{"formula": "LiCoWCl6", "sg": "P2, no. 3", "xc": "r2SCAN+U", "max. atomic moment [μB]": 2.67, "μ_0M_s [T]": 0.00, "min(E_non-FM) − E_FM [meV per magnetic atom]": -180}
{"formula": "B2 CoAl", "xc": "DFT-PBE", "crystallographic density D_x [g/cm3]": 6.15, "decomposition energy ΔE_d (compound minus competing phases) [meV atom⁻¹]": -174, "cohesive energy [eV/atom]": 4.82, "electronic DOS g(E_F) [per eV per atom]": 0.38, "measured": "density = 6.14 g/cm³ (B2, from lattice parameters)"}
{"formula": "VCl2", "sg": "Pnn2, no. 34", "xc": "r2SCAN+U+rVV10", "crystallographic density D_x [g/cm3]": 3.18, "decomposition energy ΔE_d (compound minus competing phases) [meV atom⁻¹]": 57, "measured": "VCl2 (hexagonal, P-3m1): density = 3.09 g/cm³"}
{"formula": "Mn3Cr2S6", "sg": "P-31m, no. 162", "xc": "r2SCAN+rVV10", "mean atomic volume [Å^3/atom]": 16.9}
{"formula": "NaMo2F6", "sg": "Cmme, no. 67", "xc": "r2SCAN+U", "mean atomic volume [Å^3/atom]": 17.4}
{"formula": "La8Ir3Si3", "sg": "R3, no. 146", "xc": "DFT-PBE", "net spin moment [μB per atom]": 0.00}
{"formula": "WOsSi", "sg": "Cmcm, no. 63", "xc": "DFT-r2SCAN", "ΔE_f [eV/atom]": 0.00}
{"formula": "MnOsF6", "sg": "P-1, no. 2", "xc": "DFT-r2SCAN", "max. atomic moment [μB]": 4.14, "μ_0M_s [T]": 0.33}
{"formula": "SrSO4·H2O", "sg": "P32, no. 145", "xc": "r2SCAN+rVV10", "mean atomic volume [Å^3/atom]": 11.2}
{"formula": "Yb3TlN", "sg": "Pm-3m", "xc": "DFT-r2SCAN", "max. atomic moment [μB]": 0.40, "μ_0M_s [T]": 0.00, "magnitude of the spin polarization at the Fermi level [%]": 0.0, "min(E_non-FM) − E_FM [meV per magnetic atom]": -2}
{"formula": "BaS3", "sg": "P-421m, no. 113", "xc": "DFT-PBE", "ΔE_f [eV/atom]": -1.09}
{"formula": "SrCu2(BO3)2", "sg": "I-42m, no. 121", "xc": "DFT-r2SCAN", "theoretical energy gap [eV]": 1.48}
{"formula": "CsReCl4", "sg": "C2/c, no. 15", "case": "transition: Néel", "xc": "r2SCAN linear response", "paramagnetic Curie temperature θ_p from linear-response theory [K]": -427, "magnon bandwidth from linear-response theory [meV]": 59, "magnon velocity from linear response [km s⁻¹]": 33.4}
{"formula": "KSrTaO4", "sg": "P1, no. 1", "xc": "DFT-HSE06", "ΔE_f [eV/atom]": -2.76}
{"formula": "RuP3", "sg": "C2/c", "xc": "DFT-HSE06", "mean atomic volume [Å^3/atom]": 15.0}
{"formula": "KMg2AlS4", "sg": "I-42m, no. 121", "xc": "DFT-r2SCAN", "net spin moment [μB per atom]": 0.00}